DFT results

When Zr substituting for Hf adjacent to a missing O atom in monoclinic hafnium(IV) oxide (O site with 4 Hf ligands, mean bond length 2.20 Å, net spin moment 1 μB when the charge is +1 and 0 μB when it is 0, metastable geometry at charge +1) is calculated with r2SCAN meta-GGA (remark: the host also self-traps holes; such barriers missed their lab check, and real ones can be far lower), the classical activation energy for hole capture at charge 0, from the CC diagram is 1.19 eV and the E$_{b}$ (Marcus), hole capture, q = 0 is 1.10 eV.

We ran HISS on interstitial N in beta-Si3N4 (P63/m) (net spin 0 μB at charge -1 and 1 μB at charge -2, in a metastable form at charge -1) (remark: one charge is never the lowest (negative U); from an extrapolated curve; such barriers missed their lab check, and real ones can be far lower) and found that its classical electron-capture energy barrier from the crossing of the configuration-coordinate curves, initial charge -1 is 0.44 eV, its non-radiative electron-capture barrier by Marcus theory, starting from charge state -1 is 0.27 eV and its E$_{b}$ (Marcus), hole capture, q = -2 is 0.11 eV.